Calculated properties

a Si dangling bond (backed by two Si and one O) near the interface of Al2O3 on Si(001), 0.6 Å into the Si from interface 1, the upper (001) face of Si against Al2O3, total charge +1, reaction: Si-H → bare Si + H in a nearby bond / HSE06 (remark: one path at one site in one model; this method missed its lab check) / energy of the transition state relative to the neutral passivated site alone and a hole at the valence edge of Si 2.21 eV / energy of the final state relative to the neutral passivated site alone and a hole at the valence edge of Si 1.48 eV